Computed values

ordered Ge0.4Si0.6 (C2/m, #12) by PBE => cell volume per atom 21.7 Å3/atom